r2SCAN predicts that Ti₃NiRh₂Ga₃ (P6̄2m) has a reflectivity at 450 nm of 57 %, a reflectivity at 550 nm of 55 %, a reflectivity at 633 nm of 55 % and a reflectivity at 650 nm of 54 %.
r2SCAN predicts that AuGeP (C2) has a G of 47.6 GPa, an elastic modulus of 121 GPa, a Poisson ratio (ν) of 0.28, a density of 8.32 g/cm³, an incompressibility K of 77.2 GPa and a universal anisotropic index of 2.4.